Simulation summary

formula & system & theory & remark & E_vac − E_VBM(bulk) averaged over both surfaces [eV] \\
\hline
free-standing wurtzite (P6_3mc) AlN(101̄0) slab with 6 cation layers & 2×1 cell, with 2 HF taken up on each face per 31 Å² cell & r2SCAN+rVV10 & the same calculation in HSE06 missed its lab check; sensitive to the arrangement of H; the k-mesh can miss a band edge & 8.48 \\
slab model of the tetragonal Hf₀.₅Zr₀.₅O₂ (100) surface (P42/nmc, free-standing, 8 cation layers) & indexed on a 3.6 × 3.6 × 5.2 Å cell, Hf and Zr in alternate planes, with 3 × (O replaced by NH) on each face per 37 Å² cell & one-shot HSE06 on r2SCAN+rVV10 orbitals and geometries & this method missed its lab check; it may have no barrier to the lower form; sensitive to the arrangement of H; only metastable; the k-mesh can miss a band edge & 6.19 \\